DFT results

[vdW-DF2] MeNH2 adsorbed on bare Ru(0001), coverage 0.99 per nm², intact (remark: the same calculation in r2SCAN+rVV10 missed its lab check): electronic adsorption energy ΔE_ads, exothermic negative = -1.05 eV